Computed values

At the PBEsol level, zinc-blende gallium(III) antimonide (+2% strain applied along the [111] axis) shows a ΔE vs. the undeformed cell of 3.181 meV per atom and a σ$_{uniaxial}$ (tensile > 0) of 1.815 GPa.
At the PBE level, TbCo4B [P6/mmm, No. 191] shows a formation enthalpy of -0.30 eV per atom.